Crystal & Space group & Case & Theory & Remark & Result & observed \\
\hline
RbSbF6 & R-3 & - & r2SCAN+D3(BJ)-ATM & - & volume 15.7 Å³/atom & - \\
HgAs2O6 & P-31m & (11-20) surface, 7.4 Å thick & HSE06@PBE & - & ionization energy 8.35 eV & - \\
AlYGa4Sc2N8 & I-4m2 & - & DFT (PBE) & - & hole mass (harmonic mean over directions) 1.369 m_e & - \\
Sc2InAlGaN5 & Cm & - & PET-OMAD-S+D3(BJ) (machine-learned potential) & - & volume 10.4 Å³/atom & - \\
cuprite Cu2O & - & (111) surface, 9.8 Å thick & DFT (PBEsol) & - & surface energy 0.92 J/m2 & - \\
B4 MgSe & - & (10-10) surface, 18.3 Å thick & r2SCAN+D3(BJ) & doubtful: it includes the strain energy of another functional's geometry & surface energy 0.62 J/m2 & - \\
Ga3P2As & Imm2 & (010) surface, 17.5 Å thick & HSE06@PBE & - & calculated smallest direct gap 2.203 eV & - \\
Al2S3 & R-3c & neutral vacant Al site (Va_Al), 30-atom supercell, S-rich conditions & revPBE & doubtful: it includes the strain energy of another functional's geometry & defect formation energy 3.05 eV & - \\
B2 AlCo & Pm-3m & (110) surface, 8.0 Å thick & DFT (PBEsol) & - & surface energy 2.46 J/m2 & - \\
Te8Se & C2 & (100) surface, 3.7 Å thick & DFT (PBE) & - & electron affinity 3.93 eV & - \\
alpha-cristobalite GeO2 & P41212 & (001) surface, 5.4 Å thick & PET-MAD-S 1.6 (machine-learned potential) & - & surface energy 1.69 J/m2 & - \\
InGa2Al3P6 & Cm & - & DFT (PBE) & - & density 3.323 g/cm³; mean distance to the nearest neighbour 2.394 Å; lattice constant a 6.834 Å; lattice constant b 11.84 Å; lattice constant c 6.826 Å; β of the conventional cell 109.5 ° & - \\
wurtzite ZnS & P63mc & - & revPBE+D3 & - & calculated smallest direct gap 2.647 eV & band gap 3.91 eV (2H, 2 K, gap at Gamma) \\
ordered Ge0.5Si0.5O2 & P21 & - & DFT (PBEsol) & - & volume 14.8 Å³/atom & - \\
IrTiSi2 & P21/m & (010) surface, 6.0 Å thick & DFT (PBE) & - & work function 4.62 eV & - \\
ZnGeBr6 & R3 & sheet, 1 layer & PBE+D3(BJ) & - & electron affinity 5.44 eV & - \\
ZrN & P63/mmc & - & DFT (PBEsol) & - & energy of formation -1.92 eV/atom & ZrN (Fm-3m): formation enthalpy -87 kcal/mol, or -1.89 eV/atom (298 K) \\
Nb3Sb & P42/mmc & neutral Nb-on-Sb antisite, under -2.4% of biaxial strain in the (001) plane, 32-atom cell, Nb-rich & DFT (PBE) & doubtful: it includes the strain energy of another functional's geometry & defect formation energy 0.38 eV & - \\
IrLaP & I41md & (110) surface, 7.3 Å thick & DFT (PBEsol) & - & surface energy 1.25 J/m2 & - \\
AlIn2P2As & P3m1 & (11-20) surface, 6.1 Å thick & RPBE & - & electron affinity 4.50 eV & - \\
Sn3CGe2 & P3m1 & neutral vacant Sn site (Va_Sn) (next to 1 C), pure-element reservoirs, 24-atom supercell & PET-OMAD-S (machine-learned potential) & - & defect formation energy 1.97 eV & - \\
AgScCs2Cl6 & Fm-3m & neutral vacant Cl site (Va_Cl), pure-element reservoirs, 30-atom supercell & DFT (PBEsol) & - & defect formation energy 3.65 eV & - \\
NiCoHfSi2 & I-4m2 & - & DFT (PBE) & - & energy of formation -0.72 eV/atom & - \\
FeB & Cmcm & (001) surface, 5.9 Å thick & DFT (LDA) & doubtful: it includes the strain energy of another functional's geometry & surface energy 3.73 J/m2 & - \\